{"compound": "CuGaTeSe", "space_group": "Cc", "method": "DFT-r2SCAN", "formation energy from the elements [eV per atom]": -0.4}
{"compound": "Ag2GeTe2S", "space_group": "Cmc2_1", "method": "HSE06+D3", "formation energy from the elements [eV per atom]": -0.1}
{"compound": "Bi4Te3S3", "space_group": "R-3m", "method": "r2SCAN+rVV10", "formation energy from the elements [eV per atom]": -0.4}
{"compound": "Ag16Mg7CdGe8O32", "space_group": "I-4", "method": "DFT-r2SCAN", "formation energy from the elements [eV per atom]": -1.4}
{"compound": "LiSc4O5", "space_group": "I4/m", "method": "r2SCAN+rVV10", "formation energy from the elements [eV per atom]": -3.2}
{"compound": "Ga16Al16BiAs31", "space_group": "Fmm2", "method": "r2SCANh", "formation energy from the elements [eV per atom]": -0.5}
{"compound": "RbPbAsO4", "space_group": "P2_1/m", "method": "DFT-r2SCAN", "formation energy from the elements [eV per atom]": -1.6}
{"compound": "TaNb2B4", "space_group": "Immm", "method": "DFT-r2SCAN", "formation energy from the elements [eV per atom]": -0.8}
{"compound": "TlTb4Se3", "space_group": "I4/mmm", "method": "r2SCAN+rVV10", "formation energy from the elements [eV per atom]": -1.7}
{"compound": "hexagonal Rb3Bi", "space_group": "P63/mmc", "method": "optB86b-vdW", "formation energy from the elements [eV per atom]": -0.4}
{"compound": "KAlMo2O8", "space_group": "P-3m1", "method": "r2SCAN+rVV10", "formation energy from the elements [eV per atom]": -2.5}
{"compound": "NiFeV4O12", "space_group": "C2", "method": "DFT-r2SCAN", "formation energy from the elements [eV per atom]": -2.3}